{"compound": "rhombohedral graphite (C)", "space_group": "R-3m", "system": "started as R-3m (form 2)", "method": "PBEsol", "remark": "doubtful: it includes the strain energy of another functional's geometry", "energy relative to the P63/mmc structure [meV/atom]": -2.69}
{"compound": "BN", "space_group": "Fmm2, orthorhombic", "method": "non-SCC DFTB+LJ (tight binding)", "remark": "doubtful: it includes the strain energy of another functional's geometry", "energy relative to the P63/mmc structure [meV/atom]": 2.43}